First-principles data

LuCoSn (Pnma) / DFT-r2SCAN / Lu 5d orbital occupancy per atom: 2.3 / DOS-weighted average of E − E_F over occupied Lu 5d states: -2.47 eV / Lu 4f orbital occupancy per atom: 14 / DOS-weighted average of E − E_F over occupied Lu 4f states: -4.93 eV / Co 3d orbital occupancy per atom: 7.8 / DOS-weighted average of E − E_F over occupied Co 3d states: -2.08 eV